orthorhombic CaO$_{2}$ (space group Immm, no. 71) by DFT-r2SCAN → rms displacement at 298 K (Ca, a) 0.083 Å, rms displacement at 298 K (Ca, b) 0.090 Å, rms displacement at 298 K (Ca, c) 0.071 Å, rms displacement at 298 K (O, a) 0.102 Å, rms displacement at 298 K (O, b) 0.097 Å, rms displacement at 298 K (O, c) 0.086 Å
orthorhombic AcTiAsO$_{2}$ (space group Cmcm, no. 63) by DFT-r2SCAN → rms displacement at 298 K (Ac, a) 0.062 Å, rms displacement at 298 K (Ac, b) 0.064 Å, rms displacement at 298 K (Ac, c) 0.067 Å, rms displacement at 298 K (Ti, a) 0.130 Å, rms displacement at 298 K (Ti, b) 0.060 Å, rms displacement at 298 K (Ti, c) 0.087 Å
triclinic Rb$_{2}$AgAsS$_{4}$ (space group P$\bar{1}$, no. 2) by r2SCAN+rVV10 → rms displacement at 298 K (Rb, a) 0.171 Å, rms displacement at 298 K (Rb, b) 0.172 Å, rms displacement at 298 K (Rb, c) 0.182 Å, rms displacement at 298 K (Ag, a) 0.180 Å, rms displacement at 298 K (Ag, b) 0.225 Å, rms displacement at 298 K (Ag, c) 0.157 Å
orthorhombic MgCd$_{2}$S$_{3}$ (space group Cmc2$_{1}$, no. 36) by DFT-r2SCAN → rms displacement at 298 K (Mg, a) 0.116 Å, rms displacement at 298 K (Mg, b) 0.116 Å, rms displacement at 298 K (Mg, c) 0.125 Å, rms displacement at 298 K (Cd, a) 0.126 Å, rms displacement at 298 K (Cd, b) 0.127 Å, rms displacement at 298 K (Cd, c) 0.135 Å
monoclinic Bi$_{2}$(SeO$_{3}$)$_{3}$ (space group P2$_{1}$/c, no. 14) by DFT-r2SCAN → rms displacement at 298 K (O, a) 0.123 Å, rms displacement at 298 K (O, b) 0.123 Å, rms displacement at 298 K (O, c) 0.129 Å
trigonal SrMg$_{5}$P$_{4}$ (space group P$\bar{3}$m1, no. 164) by DFT-r2SCAN → rms displacement at 298 K (Sr, c) 0.089 Å, rms displacement at 298 K (Sr, perpendicular to c) 0.089 Å, rms displacement at 298 K (Mg, c) 0.104 Å, rms displacement at 298 K (Mg, perpendicular to c) 0.106 Å, rms displacement at 298 K (P, c) 0.086 Å, rms displacement at 298 K (P, perpendicular to c) 0.088 Å
CaGa2O4 (space group P21/c) by DFT-r2SCAN → rms displacement at 298 K (Ca, a) 0.091 Å, rms displacement at 298 K (Ca, b) 0.101 Å, rms displacement at 298 K (Ca, c) 0.098 Å, rms displacement at 298 K (Ga, a) 0.085 Å, rms displacement at 298 K (Ga, b) 0.075 Å, rms displacement at 298 K (Ga, c) 0.073 Å
monoclinic SrLaMgRuO6 (space group #7) by DFT-r2SCAN → rms displacement at 298 K (Sr, a) 0.079 Å, rms displacement at 298 K (Sr, b) 0.082 Å, rms displacement at 298 K (Sr, c) 0.080 Å, rms displacement at 298 K (La, a) 0.076 Å, rms displacement at 298 K (La, b) 0.080 Å, rms displacement at 298 K (La, c) 0.076 Å